formula  method  remark  reaction enthalpy at 298 K [kJ/mol]
the gas-phase protolysis W(OH)Br4 + H2O → W(OH)2Br3 + HBr  r2SCAN-D4//ωB97X-D3(BJ)  the same calculation in ωB97M-V missed its lab check on transition metals' reaction enthalpies; strong spin-orbit coupling is left out  -9.2